Simulation summary

Cd3Hg2Se5 (R3m), biaxial ε∥ = -0.5%, (10-10) plane by GGA-PBEsol (remark: without LO-TO splitting) => top zone-centre optical mode 190 cm⁻¹
CsKLiSb (R3m) by PET-OMat-S (machine-learned potential) => formation enthalpy -0.42 eV/atom
C2Mo3N3Ta2 (P3m1) by HSE (remark: doubtful: it includes the strain energy of another functional's geometry) => formation enthalpy -0.58 eV/atom
Ca2IrN2Rh (Pmmm) by r²SCAN => formation enthalpy -0.74 eV/atom
Au2LaP2Sr (P-3m1) by PET-MAD-S 1.6 (machine-learned potential) => polycrystalline shear modulus in the Voigt-Reuss-Hill approximation 32.42 GPa, modulus of elasticity (Hill average) 83.90 GPa, elastic stiffness c11 122.4 GPa, elastic stiffness c12 50.91 GPa, elastic stiffness c13 48.49 GPa, elastic stiffness c33 82.20 GPa
LaNiP (I4_1md) by GGA-PBEsol => formation enthalpy -1.21 eV/atom
Fe2NaTe4Tl (C2) by PET-OMat-S (machine-learned potential) (remark: doubtful: it relaxed to a cell whose proportions differ from the given one's by over 8%) => formation enthalpy -0.17 eV/atom
Cu3Se2TaTe2 (Cmm2) by PET-OMAD-S (machine-learned potential) (remark: without LO-TO splitting) => top zone-centre optical mode 267 cm⁻¹
CaAl2Bi2 (R-3m) by SevenNet-0 (machine-learned potential) => formation enthalpy -0.20 eV/atom
GeC (P-6m2) by PBEsol+D3(BJ) => calculated band gap Eg 0.00 eV
Cd2SeTe (P3m1) by DFT-LDA (remark: doubtful: the gap is so narrow that the bands may be crossed or inverted) => calculated lowest direct band-gap energy E_dir 0.047 eV
PbO2 (lead dioxide) (I4_1/amd), biaxial ε∥ = -1.5%, (100) plane by MVS => calculated band gap Eg 0.82 eV; vs measured: unstrained PbO2 (β, P42/mnm): optical gap = 1.7 eV
CuAl2-type NiTa2 by r²SCAN => wavenumber of the lowest-lying optical phonon at the Brillouin zone centre (negative if imaginary) 80.56 cm⁻¹
In2Ni3Sb (P6/mmm) by MACE-MPA-0 (machine-learned potential) => volume 17.5 Å³ per atom
Ge4MnTi7 (C2/m), biaxial ε∥ = +0.8%, (001) plane by HSE => electronic density of states near the Fermi level (within about 0.4 eV) 0.528 states/eV per atom, E(ε) − E(0) 2.262 meV per atom, average in-plane stress (σxx + σyy)/2 (tensile > 0) 2.822 GPa
Cd2InO8Sc3 (R-3m), biaxial ε∥ = -3.6%, (0001) plane by SevenNet-0 (machine-learned potential) => volume 13.1 Å³ per atom